clean c-TaN(100), distorted, MoOCl4 adsorbed, in-plane cell area 1.54 nm² by r2SCAN+rVV10 (remark: not checked against measurements; a bond of the adsorbed molecule is much longer than in the gas; a structure isn't fully relaxed; the ideal slab's distortion is peculiar to this cell) => molecular E_ads, negative for exothermic adsorption -7.72 eV
bare Ru(0001), tricarbonyl(trimethylenemethane)ruthenium adsorbed on a full inhibitor layer of butyl(dimethylamino)dimethylsilane (bound by SiMe2(nBu)(NMe2) → SiC8H20N* + ½ H2; 1.9 per nm²), 1.57 nm² cell by rev-vdW-DF2//r2SCAN+rVV10 (remark: not checked against measurements; it binds more strongly between the inhibitors) => molecular E_ads, negative for exothermic adsorption -0.20 eV
bare Cu(111), tricarbonyl(trimethylenemethane)ruthenium adsorbed on a full inhibitor layer of isopropanol (bound by iPrOH → C3H7O* + ½ H2; 3.4 per nm²), 1.48 nm² cell by r2SCAN+rVV10 (remark: not checked against measurements) => molecular E_ads, negative for exothermic adsorption -0.50 eV
hydroxylated monoclinic HfO2(-111), with 2.3 terminal OH and 2.3 bridging OH per nm², MoO2Cl2 adsorbed on a full inhibitor layer of aniline (bound by aniline + OH* → C6H6N* + H2O; 4.6 per nm²), 1.31 nm² cell by rev-vdW-DF2//r2SCAN+rVV10 (remark: not checked against measurements) => molecular E_ads, negative for exothermic adsorption -0.27 eV
bare TiN(100), (1,3-cyclohexadiene)(p-cymene)ruthenium adsorbed on a full inhibitor layer of acetylacetone (enol) (bound by Hacac → C5H7O2* + ½ H2; 3.4 per nm²), 1.78 nm² cell by r2SCAN+rVV10 (remark: not checked against measurements; its electronic state is in doubt) => molecular E_ads, negative for exothermic adsorption -0.75 eV
disordered RuO2 layer on Ru(0001), with 3.8 OH per nm² (a model of ruthenium's native oxide), carrying the product of O-H* + RuO4 → O-RuO3(OH)*, H2 adsorbed, in-plane cell area 1.57 nm² by rev-vdW-DF2//r2SCAN+rVV10 (remark: not checked against measurements; its electronic state is in doubt; one patch of a glass that a learned potential made; the reference surface relaxed to a lower form) => molecular E_ads, negative for exothermic adsorption 0.02 eV
bare W(110) surface, dimethylbis(methylcyclopentadienyl)hafnium adsorbed on a full inhibitor layer of bis(dimethylamino)dimethylsilane (bound by SiMe2(NMe2)2 → SiC4H12N* + C2H6N*; 1.3 per nm²), less one molecule per cell,, in-plane cell area 1.48 nm² by r2SCAN+rVV10 (remark: not checked against measurements; the inhibitors move aside, over an unknown barrier) => molecular E_ads, negative for exothermic adsorption -1.94 eV
β-Si3N4(0001) with 6.0 Cl and 6.0 NH per nm², tetrakis(ethylmethylamido)hafnium adsorbed, 1.50 nm² cell by HSE06-D3(BJ)//r2SCAN+rVV10 (remark: not checked against measurements) => molecular E_ads, negative for exothermic adsorption -0.78 eV
amorphous Ta2O5 surface with an OH density of 4.7 nm⁻², tricarbonyl(trimethylenemethane)ruthenium adsorbed on a full inhibitor layer of butylphosphonic acid (bound by BuPO3H2 + OH* → PC4H10O3* + H2O; 4.7 per nm²), less one molecule per cell,, in-plane cell area 1.27 nm² by ωB97M-V//r2SCAN+rVV10 (remark: not checked against measurements; one patch of a glass that a learned potential made; the reference layer relaxed to a lower form; the slab has a lower form) => molecular E_ads, negative for exothermic adsorption -0.74 eV
α-cristobalite SiO2(101) with a surface NH2 density of 4.9 nm⁻², tricarbonyl(trimethylenemethane)ruthenium adsorbed, in-plane cell area 1.63 nm² by optB88-vdW//r2SCAN+rVV10 (remark: not checked against measurements; the slab has a lower form; the surface is metastable, as it has a lower form) => molecular E_ads, negative for exothermic adsorption -0.69 eV
bare Ir(111), MoO2Cl2 adsorbed on a full inhibitor layer of (dimethylamino)trimethylsilane (bound by SiMe3(NMe2) → SiC5H14N* + ½ H2; 1.9 per nm²), less one molecule per cell,, 1.59 nm² cell by rev-vdW-DF2//r2SCAN+rVV10 (remark: not checked against measurements) => molecular E_ads, negative for exothermic adsorption -2.04 eV
hydroxylated m-ZrO2(-111) with 4.5 bridging OH/nm², bis(acetylacetonato)dicarbonylruthenium adsorbed, in-plane cell area 1.33 nm² by optB88-vdW//r2SCAN+rVV10 (remark: not checked against measurements; crowded by its periodic images; includes a rearrangement of the surface; the adsorbed molecule has a nearly broken bond) => molecular E_ads, negative for exothermic adsorption -2.10 eV
AlN(0001) surface (3/4 ML NH2 + 1/4 ML NH3 atop Al) bearing N-MoOF3* formed from N-H* and MoOF4 with release of HF, H2 adsorbed, in-plane cell area 1.00 nm² by r2SCAN+rVV10 (remark: not checked against measurements; the polar slab has an unscreened field; the precursor's own reaction is doubtful; the reference surface relaxed to a lower form) => molecular E_ads, negative for exothermic adsorption -0.10 eV
bare Mo(110) surface, dicarbonyl(methylcyclopentadienyl)(nitrosyl)molybdenum adsorbed on a full inhibitor layer of aniline (bound by aniline → C6H6N* + ½ H2; 2.6 per nm²), less one molecule per cell,, in-plane cell area 1.54 nm² by rev-vdW-DF2//r2SCAN+rVV10 (remark: not checked against measurements; the adsorbed molecule has taken so much charge that it has all but reacted) => molecular E_ads, negative for exothermic adsorption -5.66 eV
GaN(0001) with 3/4 ML OH and 1/4 ML H2O on the top-layer Ga atoms, RuO4 adsorbed, in-plane cell area 1.05 nm² by optB88-vdW//r2SCAN+rVV10 (remark: not checked against measurements; the polar slab has an unscreened field; the slab has a lower form) => molecular E_ads, negative for exothermic adsorption -0.44 eV
amorphous InGaZnO4 surface with an OH density of 6.9 nm⁻², MoOCl4 adsorbed, in-plane cell area 1.16 nm² by rev-vdW-DF2//r2SCAN+rVV10 (remark: not checked against measurements; includes a rearrangement of the surface; one patch of a glass that a learned potential made; the adsorbed molecule has a nearly broken bond; the slab has a lower form) => molecular E_ads, negative for exothermic adsorption -2.19 eV